DFT results

* polar orthorhombic HfO2 [Pca21, no. 29], yttrium dopant on a hafnium site complexed with a silicon dopant on a hafnium site (Y_Hf–Si_Hf), charge -1, C1 symmetry, local vibrational mode: the 3rd highest of 3, mainly a stretch of O-Si: r2SCAN meta-GGA (remark: its lab check passed, but had no case like this; may lie within the host's longitudinal optical band) mode frequency (harmonic) 815 cm-1, ω_harm (defect ²⁸Si → ³⁰Si) 812 cm-1
* an O vacancy with added N near the interface of amorphous HfO2 on monolayer WS2, 1.1 Å into the amorphous HfO2 from interface 1: HSE06+D3(BJ) (remark: one site in one model) integrated spin density in charge state -1 0.00 μ_B, shortest bond length of the N atom, to Hf, charge state -1 1.978 Å, Q(N) from IAO analysis, charge state -1 -0.92 e